Computed values

Q: What does PBEsol give for Hf4CN3 in Cmmm (-0.75% uniaxial strain along [010])?
A: The density of states within about 0.2 eV of the Fermi energy is 0.240 states/eV per atom, the strain energy is 1.211 meV per atom and the applied uniaxial stress (σ > 0 for tension) is -4.600 GPa.

Q: What does PBE give for hcp Cu?
A: The density of states within about 0.2 eV of the Fermi energy is 0.336 states/eV per atom and the mean magnitude of the group velocity on the Fermi surface is 9.841 10⁵ m/s.

Q: What does PBE give for K₂AgCoF₆ in Fm3̄m, cubic (remark: doubtful: the average over energy may be far from the value at the Fermi level itself, and can even change the other way)?
A: The density of states within about 0.2 eV of the Fermi energy is 0.986 states/eV per atom.

Q: What does PBE give for Ge₄SnC₃ in P3m1, trigonal?
A: The density of states within about 0.2 eV of the Fermi energy is 0.224 states/eV per atom.

Task: estimate the PBE result for Hg₂TeS in R3̄m, rhombohedral (on the lattice of Ga2TeS).
Answer: density of states within about 0.2 eV of the Fermi energy 0.489 states/eV per atom and mean magnitude of the group velocity on the Fermi surface 6.789 10⁵ m/s

Q: What does r²SCAN+rVV10 give for RuNi in P4/mmm, tetragonal?
A: The density of states within about 0.2 eV of the Fermi energy is 1.203 states/eV per atom and the mean magnitude of the group velocity on the Fermi surface is 4.127 10⁵ m/s.

Q: What does PBE give for CrSi2-type TaGe₂ (-4.5% biaxial strain in the (10-10) plane)?
A: The density of states within about 0.2 eV of the Fermi energy is 0.333 states/eV per atom, the strain energy is 86.90 meV per atom and the mean biaxial stress (tension positive) is -19.93 GPa.

Task: estimate the SCAN result for CrB-type VB (-0.75% biaxial strain in the (001) plane).
Answer: density of states within about 0.2 eV of the Fermi energy 0.279 states/eV per atom and mean magnitude of the group velocity on the Fermi surface 4.059 10⁵ m/s

Q: What does r2SCAN give for Hf3Nb3C4 in P3m1 (on the lattice of Ti3Nb3C4)?
A: The density of states within about 0.2 eV of the Fermi energy is 0.484 states/eV per atom.

Task: estimate the r²SCAN+rVV10 result for In₂GaSeS₃ in P3m1, trigonal (at 4.5 GPa).
Answer: density of states within about 0.2 eV of the Fermi energy 0.451 states/eV per atom

Task: estimate the PBE result for Co₂Ni₂VGe in P3m1, trigonal (at 5 GPa).
Answer: density of states within about 0.2 eV of the Fermi energy 0.974 states/eV per atom

Q: What does PBE give for ZrTi₃Si₃Ge in Pm, monoclinic (+1.6% biaxial strain in the (001) plane)?
A: The density of states within about 0.2 eV of the Fermi energy is 0.312 states/eV per atom, the strain energy is 6.417 meV per atom and the mean biaxial stress (tension positive) is 3.896 GPa.

Q: What does r2SCAN give for NbC₂ in P6/mmm, hexagonal (on the lattice of NbB2)?
A: The density of states within about 0.2 eV of the Fermi energy is 0.501 states/eV per atom and the mean magnitude of the group velocity on the Fermi surface is 7.769 10⁵ m/s.

Task: estimate the PBEsol result for InBi in Immm, orthorhombic.
Answer: density of states within about 0.2 eV of the Fermi energy 0.441 states/eV per atom and mean magnitude of the group velocity on the Fermi surface 11.54 10⁵ m/s

Task: estimate the PBE result for TiNbCN in R3m, rhombohedral.
Answer: density of states within about 0.2 eV of the Fermi energy 0.339 states/eV per atom and mean magnitude of the group velocity on the Fermi surface 6.361 10⁵ m/s

Q: What does PBEsol give for FeS in P6₃/mmc, hexagonal?
A: The density of states within about 0.2 eV of the Fermi energy is 1.044 states/eV per atom and the mean magnitude of the group velocity on the Fermi surface is 2.563 10⁵ m/s.